1. MgO (Fm-3m), B on Mg's site next to N on O's site, charge -1, spin 1/2, about Cs symmetry, nucleus: Mg with 5 O at 2.02 to 2.15 Å, 1 N at 2.09 Å and 1 B at 2.38 Å, 2.38 Å from the atom with the most spin: r²SCAN on HSE06 geometries (remark: this charge is never the stable one) quadrupole coupling eQVzz/h of ²⁵Mg -7.57 MHz, net spin on the atom (in its Voronoi cell) 0.009 electrons